Calculated properties

Within r²SCAN, cubic InP (#216) (equitriaxial tensile stress state) is found to have a volume change (at 12% mean linear strain) of 40.5 %, a volume change (at 14% mean linear strain) of 48.2 %, a volume change (at 16% mean linear strain) of 56.1 % and a volume change (at 18% mean linear strain) of 64.3 %. C6H6 adsorbed on methylated a-SiO2 representing SiOCH, with surface densities of 2.8 nm⁻² for Si-CH3 and 1.4 nm⁻² for OH (supercell area of 1.45 nm²) was studied in transition-state theory on optB88-vdW//r²SCAN+rVV10 (remark: not checked against measurements; one patch of a glass that a learned potential made; the slab may have a lower form), where its Arrhenius activation energy of molecular desorption (250 °C) equals 0.64 eV, its log10 of the rate constant of molecular desorption in s⁻¹ (150 °C) equals 7.4, its log10 of the rate constant of molecular desorption in s⁻¹ (250 °C) equals 8.9, its log10 of the rate constant of molecular desorption in s⁻¹ (350 °C) equals 9.8 and its log10 of the rate constant of molecular desorption in s⁻¹ (450 °C) equals 10.5. Within LAK + Boltzmann transport with a constant mean free path, tetragonal SnAuCu (#139) (r2SCAN-optimized geometry) (remark: the same calculation in r2SCAN missed its lab check) is found to have an ordinary weak-field Hall coefficient at 295 K (negative if electron-like) (field along a) of -0.784 ×10⁻¹⁰ m³/C, an ordinary weak-field Hall coefficient at 295 K (negative if electron-like) (field along c) of -0.331 ×10⁻¹⁰ m³/C and an ordinary weak-field Hall coefficient at 295 K (negative if electron-like) (averaged over directions) of -0.633 ×10⁻¹⁰ m³/C. Within HSE, interstitial fluorine paired with a nitrogen-for-oxygen substitution (F_i–N_O) in baddeleyite-type HfO2 (charge -1, spin 1/2, on the O site with 3 Hf at a mean 2.08 Å, about C1 symmetry, nucleus: F with 1 N at 2.15 Å, 3 Hf at 2.20 to 2.57 Å and 3 O at 2.34 to 2.46 Å, part of the defect, 2.15 Å from the atom with the most spin) (remark: this charge is never the stable one; in a test radical the isotropic part was over 25% off the all-electron value) is found to have an isotropic ¹⁹F hyperfine coupling a of 568 MHz and an axial ¹⁹F hyperfine coupling b (A∥ = a + 2b) of 149 MHz. Within r²SCAN-D4//ωB97X-D3(BJ), gaseous Se(SH)2 (name: bis(sulfanyl)selenium) (remark: not checked against measurements) is found to have a vertical ionization energy of 9.24 eV, an adiabatic ionization energy of 8.42 eV, an adiabatic electron affinity of 1.37 eV and an anion vertical detachment energy of 2.45 eV. BH2OC(CH3)(CHC(CH3)(O))(ads) → BHOC(CH3)(CHC(CH3)(O))(ads) + H(ads) on Mo(111) was studied in harmonic transition-state theory on optB88-vdW//rev-vdW-DF2 (remark: the same calculation in rev-vdW-DF2 missed its lab check on barriers), where its log10 of the forward rate constant in s⁻¹ (200 °C) equals 12.7, its log10 of the forward rate constant in s⁻¹ (300 °C) equals 12.8, its log10 of the forward rate constant in s⁻¹ (400 °C) equals 12.8, its log10 of the backward rate constant in s⁻¹ (300 °C, per site at unit coverages) equals 8.5 and its log10 of the reaction probability per collision from the gas (300 °C) equals 0.0. Within LDA, wurtzite AlN with 25% Dy on the cation sublattice (relaxed lattice parameters and positions (zero stress), one Al36Dy12N48 SQS, no configurational averaging) (remark: the same calculation in r2SCAN+rVV10 missed its lab check) is found to have an optical permittivity perpendicular to c of 5.44 and an optical permittivity along c of 5.54. An O atom (bonded to 2 In, 1 Ga and 1 Zn; 3.67 Å from the defect) at interstitial H (charge +1; as a hydroxyl; nearest metals Ga at 2.5 Å, In at 2.7 Å, Ga at 2.8 Å, Zn at 2.8 Å and In at 2.9 Å) in amorphous multicomponent oxide with In, Ga and Zn cations in a mole ratio of 2:2:1 was studied in r²SCAN (remark: such values missed their lab check; a learned potential made the glass), where its quadrupole coupling C_Q of ¹⁷O equals 2.88 MHz and its field-gradient asymmetry η equals 0.79. Within DD-r²SCAN, interstitial iridium (Ir_i) in GaN (total magnetization (μB): 1 for q = +2, 0 for q = +1) (remark: one charge is never the lowest (negative U); such values missed their lab check) is found to have a relaxation energy (charge +2, from the geometry of charge +1) of 0.58 eV, a Huang Rhys factor (charge +2, from the geometry of charge +1) of 13, an effective phonon energy (charge +2, along the +2/+1 configuration coordinate) of 36 meV, a relaxation energy (charge +1, from the geometry of charge +2) of 0.65 eV, a Huang Rhys factor (charge +1, from the geometry of charge +2) of 13 and an effective phonon energy (charge +1, along the +2/+1 configuration coordinate) of 44 meV. A lattice vacancy (VCo) in alpha-Co was studied in RPBE, where its change in the total moment from the defect equals -1.0 μB. Within HSE06 on r²SCAN+rVV10 geometries, antipolar orthorhombic (Pbca) Hf0.5Zr0.5O2 with Al on 6.25% of the cation sites, Ce on 3.12% of the cation sites and compensating vacancies on 1.56% of the O sites (stress-free, one quasi-random Zr15Hf14Al2CeO63 cell) (remark: not checked against measurements) is found to have an energy relative to the polar Pca21 phase of -1.2 meV per formula unit. The reaction C4H11O3Si* + H* → C4H10 + H2O3Si* at a full inhibitor layer of butyltrihydroxysilane (bound by Si(nBu)(OH)3 + OH* → SiC4H11O3* + H2O; 3.6 per nm²) on amorphous Al2O3 with 7.2 OH per nm² (1.11 nm² cell) was studied in transition-state theory on HSE06-D3(BJ)//r²SCAN+rVV10 (remark: r2SCAN+rVV10 missed its lab check on layers' densities and losses; a higher saddle may lie on the way; one patch of a glass that a learned potential made; the slab has a lower form), where its Arrhenius activation energy of the forward reaction (250 °C) equals 2.01 eV, its log10 of the rate constant of the forward reaction in s⁻¹ (250 °C) equals -6.7 and its log10 of the reverse rate constant in s⁻¹ (250 °C) equals -11.1.